DFT results

bare W(110) slab, surface W atom (bonded to 10 W, and to C and Al of the adsorbate; 0.1 Å above the adsorbate-free surface's top heavy atom) beside intact adsorbed AlMe2Cl, coverage 0.88 per nm²; r2SCAN on r2SCAN+rVV10 geometries (remark: at best metastable, as a reacted form is lower); Bader charge of W (ground state): 0.12 e; Bader charge of W (with the core hole, counting its charge): -0.50 e